Simulation summary

non-crystalline HfO2 with 6.7 surface OH groups per square nanometer, reaction Hf(NMe2)4 → HfC8H24N4(H)* (in which the surface's O-H bond parts, with what it took from the surface in brackets; Hf(NMe2)4 = tetrakis(dimethylamido)hafnium) at a full inhibitor layer of imidazole (bound by imidazole + OH* → C3H3N2* + H2O; 3.3 per nm²), in-plane cell area 1.19 nm², pressure of the gas 10 Pa by transition-state theory on rev-vdW-DF2//r2SCAN+rVV10 (remark: not checked against measurements; from a constrained structure, not a true saddle; one patch of a glass that a learned potential made; the product can fall back, so it assumes a further step that takes 1 s; the true top may be higher; with estimated vibrations) → log10 of the net rate per site in s⁻¹, ignoring competing reactions (150 °C) -2.2, log10 of the net rate per site in s⁻¹, ignoring competing reactions (250 °C) -5.7, log10 of the net rate per site in s⁻¹, ignoring competing reactions (350 °C) -8.2